Simulation summary

We ran RPBE on r²SCAN geometries on amorphous Ru50Ta50 with one Ru atom replaced by Nb (arithmetic mean over sites) (remark: the same calculation in r2SCAN missed its lab check; a learned potential made the glass; only 1 site gave a value; sites were chosen for an easy hop of the host's atom) and found that its relative activation energy for vacancy hopping vs Ru (barrier difference less binding) is -0.44 eV. When amorphous Ru72B28 with one Ru atom replaced by Zn (arithmetic mean over sites) is calculated with r2SCAN (remark: this method missed its lab check; a learned potential made the glass; other atoms move most in some hops; some hops end in hardly any well; some hops differ from the host atom's; sites were chosen for an easy hop of the host's atom), the relative activation energy for vacancy hopping vs Ru (barrier difference less binding) is -0.63 eV. We ran r2SCAN on Li on Ru's site in amorphous Ru50Ti50 (mean over sites) (remark: this method missed its lab check; a learned potential made the glass; only 2 sites gave a value; sites were chosen for an easy hop of the host's atom) and found that its relative activation energy for vacancy hopping vs Ru (barrier difference less binding) is -0.05 eV.